{"formula": "YIr3Si7", "sg": "R-3c", "xc": "r²SCAN", "calculated band gap [eV]": 0.00}
{"formula": "NH4V(NH3)O(PO4)", "sg": "#4", "xc": "HSE06", "calculated band gap [eV]": 4.22}
{"formula": "Tl3ScCr2Se6", "sg": "C2/m", "xc": "r²SCAN", "calculated band gap [eV]": 0.00}
{"formula": "K3Ce2InS6", "sg": "#12", "xc": "HSE06", "calculated band gap [eV]": 2.55}
{"formula": "Cs3MnZr7Cl20", "sg": "R-3c", "xc": "HSE06", "calculated band gap [eV]": 1.99}
{"formula": "FeNi", "sg": "#194", "xc": "HSE06", "calculated band gap [eV]": 0.00}
{"formula": "TiTaF", "sg": "#8", "xc": "HSE06", "calculated band gap [eV]": 0.00}
{"formula": "AcBi2O4Br", "sg": "P4/mmm", "xc": "HSE06", "calculated band gap [eV]": 1.98}
{"formula": "dicalcium manganate (Ca2MnO4)", "sg": "#64", "xc": "r2SCAN+U", "calculated band gap [eV]": 1.60}
{"formula": "AcMoN3", "sg": "C2/c", "xc": "r²SCAN", "calculated band gap [eV]": 2.38}
{"formula": "Na2Li6PtO6", "sg": "#148", "xc": "HSE06", "calculated band gap [eV]": 3.80}
{"formula": "TlBaPaS4", "sg": "#107", "xc": "HSE06", "calculated band gap [eV]": 2.11}
{"formula": "LiMgInMo3O12", "sg": "#2", "xc": "HSE06", "calculated band gap [eV]": 4.78}
{"formula": "Rb3CaAs2O6", "sg": "P-3m1", "xc": "r²SCAN", "calculated band gap [eV]": 0.00}
{"formula": "Am2AtBr3", "sg": "P63mc", "xc": "HSE06", "calculated band gap [eV]": 1.88}
{"formula": "C4HN5", "sg": "#14", "xc": "HSE06", "calculated band gap [eV]": 5.10}
{"formula": "K2MnBr4Cl2", "sg": "#139", "xc": "HSE06", "calculated band gap [eV]": 1.09}
{"formula": "NaSrRuO4", "sg": "I4mm", "xc": "HSE06", "calculated band gap [eV]": 1.91}
{"formula": "SrPd3Hf4O12", "sg": "#204", "xc": "HSE06", "calculated band gap [eV]": 2.98}
{"formula": "Np2NCl3", "sg": "C2/m", "xc": "HSE06", "calculated band gap [eV]": 1.64}
{"formula": "SrGaNpO6", "sg": "#163", "xc": "HSE06", "calculated band gap [eV]": 2.97}
{"formula": "Dy2CBrCl", "sg": "P3m1", "xc": "HSE06", "remark": "4f levels left out", "calculated band gap [eV]": 1.49}
{"formula": "ordered LiGa0.5Al0.5O2", "sg": "#31", "xc": "HSE06", "calculated band gap [eV]": 5.73}
{"formula": "Sc3Cu7Zn2", "sg": "#166", "xc": "r²SCAN", "calculated band gap [eV]": 0.00}